Computed values

Crystal & Symmetry & System & Method & E$_{vac}$ − E$_{VBM}$ [eV] \\
\hline
MgHg$_2$S$_3$ (100) & Cmc2$_1$ & terminated by HgS over MgS, from the bulk band edges & r²SCAN+rVV10 & 6.1 \\